Simulation summary

Crystal & Space group & Functional & Remark & Mean electron effective mass [electron masses] \\
\hline
Cs2Li2Cd2Te3Se & C2 & DFT (r2SCAN) & - & 0.21 \\
HfLu₂MgO₆ & R3̄ & WC & - & 0.44 \\
Cd₃S₄TeZn₂ & Imm2 & DFT (r2SCAN) & - & 0.14 \\
AlN₃Sc₂ & Pmmm & DFT (r2SCAN) & doubtful & 0.27 \\
BrCl₃Sb₄Se₄ & Cm & rVV10 & - & 0.32 \\
ClI₂Li₃ & Imm2 & DFT (r2SCAN) & - & 0.41 \\
CsHfLi₂RbSe₄ & P2 & vdW-DF2 & - & 0.58 \\
MgSSeTe₂Zn₃ & Pm & DFT (PBEsol) & doubtful: the gap is so narrow that the bands may be inverted & 0.10 \\